DFT results

Formula; Symmetry; Case; Method; Remark; O 1s core-electron binding energy shift ΔCEBE referenced to defect-free bulk (initial-state model, mean of 2 atoms at a distance of 3.0 Å from the defect centre) [eV]; Defect-induced change in the 1s binding energy of one oxygen atom 3.5 Å from the center of the defect (initial-state model, relative to the perfect crystal) [eV]; Defect-induced change in the 1s binding energy of one oxygen atom 4.3 Å from the center of the defect (initial-state model, relative to the perfect crystal) [eV]
monoclinic HfO2; P21/c; Nb on Hf's site next to interstitial H, charge 0; r2SCAN; such values missed their lab check; -0.01; 0.00; 0.10